Calculated properties

We ran r2SCAN+rVV10 on FeMnSe$_{2}$I (space group C2/m, #12) and found that its net moment is 0.00 μB/atom.

When the titanium silicide TiSi$_{3}$ (space group P2$_{1}$/c, #14) is calculated with DFT (r2SCAN), the net moment is 0.00 μB/atom.

When TiO2 (space group P-31m) is calculated with DFT (r2SCAN), the net moment is 0.00 μB/atom.

We ran r2SCAN+rVV10 on the hafnium titanium selenide HfTiSe$_{3}$ (space group Pbcn, #60) and found that its net moment is 0.00 μB/atom.

When the yttrium molybdenum nitride YMo$_{4}$N$_{5}$ (space group Pbcm, #57) is calculated with DFT (r2SCAN), the net moment is 0.00 μB/atom.

When the calcium aluminum fluoride Ca$_{2}$Al$_{5}$F$_{19}$ (space group P$\bar{1}$, #2) is calculated with DFT (r2SCAN), the net moment is 0.00 μB/atom.

When RbDy2AlO5 (space group P2) is calculated with DFT (r2SCAN) (remark: 4f moments left out), the net moment is 0.00 μB/atom.

When BiSi$_{2}$Se$_{6}$ (space group P6$_{3}$/mcm, #193) is calculated with r2SCAN+rVV10, the net moment is 0.00 μB/atom.

When Zn2Ge5(NH2)4S10 (space group I-4) is calculated with hybrid DFT (HSE06), the net moment is 0.00 μB/atom.

When CrNbRuSe6 (space group P1) is calculated with r2SCAN+rVV10 (remark: the magnetic order is undecided), the net moment is 0.00 μB/atom.

We ran r2SCAN+rVV10 on Y2MoO7 (space group P21212) and found that its net moment is 0.00 μB/atom.

When AgCuBr2 (space group P-4m2) is calculated with DFT (r2SCAN), the net moment is 0.00 μB/atom.

We ran DFT (r2SCAN) on the cobalt tin germanide Co$_{2}$Sn$_{2}$Ge (space group Pmma, #51) and found that its net moment is 0.00 μB/atom.

We ran DFT (r2SCAN) on Ga$_{2}$ZnSiN$_{4}$ (space group Pmn2$_{1}$, #31) and found that its net moment is 0.00 μB/atom.

When ordered Sr$_{1.5}$Ca$_{1.5}$Al$_{2}$TeO$_{9}$ (space group P321, #150) is calculated with DFT (r2SCAN), the net moment is 0.00 μB/atom.

We ran DFT-LDA on intermetallic Ni$_{3}$PdPtCu$_{3}$ (space group P4mm, #99) (remark: the magnetic order is undecided) and found that its net moment is 0.00 μB/atom.